Computed values

When Hf-doped Σ5 (001) twist grain boundary in bcc Mo (one solute atom per 0.99 nm²) is calculated with PBEsol (remark: only its sign in r2SCAN was checked against measurements), the Rice-Wang change in the work of separation per solute atom (negative if embrittling) (solute at its most stable site on either fracture surface) is -0.40 eV. When In at the Rh/α-Al₂O₃ coincidence phase boundary, (111) plane of Rh against the Al-terminated (0001) plane of α-Al₂O₃ (one solute atom per 0.75 nm², matched at 3:1 surface cells, rotated by 30°, Al2O3 strained by -2.2% and -2.2%) is calculated with PBEsol (remark: the same calculation in r2SCAN missed its lab check; an idealized interface, with no sites tried inside the Al2O3; the cell's two interfaces act on each other across the thin layer; a lower structure may exist; a lower, rearranged form isn't counted), the Rice-Wang change in the work of separation per solute atom (negative if embrittling) (solute on the Rh fracture surface) is -1.21 eV.